First-principles data

Crystal, Case, Theory, Remark, Result
Ge(111) with each topmost Ge atom capped by a single H, "band of the Ge-H stretch of GeH bonded to three Ge (5 modes per cell) at the reacting site before the step Ge-H* + MoO2Cl2 → Ge-MoO2Cl* + HCl, slab model with a cell area of 1.2 nm²", r²SCAN+rVV10, -, harmonic vibrational frequency of the band's lowest mode 2038 cm⁻¹; highest harmonic frequency in the band 2050 cm⁻¹
"amorphous multicomponent oxide with In, Ga and Zn cations in a mole ratio of 1:1:2", "O atom (neighbours Ga at 1.83 Å (which has 4 O), Zn at 1.89 Å (3 O), In at 2.11 Å (5 O); 3.67 Å from the defect) at an O vacancy (charge +2; the missing O was bonded to 1 In and 2 Zn; nearest metals Zn at 2.0 Å, Zn at 2.4 Å, In at 2.7 Å, Ga at 3.1 Å and Ga at 3.5 Å)", HSE06 ΔSCF on r²SCAN geometries, "not checked against measurements; a learned potential made the glass; without the cell's charged background, about 0.2 eV higher per unit of positive charge", ΔBE(O 1s) relative to the O mean in the defect-free film 0.39 eV
amorphous In-Ga-Zn oxide (In:Ga:Zn = 2:1:3), "Zn atom (bonded to 4 O; 2.57 Å from the defect) at interstitial H (charge -1; as a hydroxyl; nearest metals Zn at 2.5 Å, Zn at 2.6 Å, In at 2.8 Å, Ga at 3.0 Å and In at 3.2 Å)", LAK on r²SCAN geometries, "such values missed their lab check; a learned potential made the glass; it may ionize in a larger cell; metals trap two of the electrons, and in HSE06 such forms are almost never as stable as charge +1; includes a lasting rearrangement of the glass; the sign means little, as η is near 1", ⁶⁷Zn quadrupole coupling constant (C_Q) -22.8 MHz
bilayer of boron phosphide on MoSSe (Se-Mo-S from the bottom) in AbA Ab stacking, "site letters run upward, cations lowercase and anions uppercase, layers constrained to equal in-plane lattice constants", optB86b-vdW, not checked against measurements, "out-of-plane potential difference (top minus bottom, in vacuum) -607.3 mV"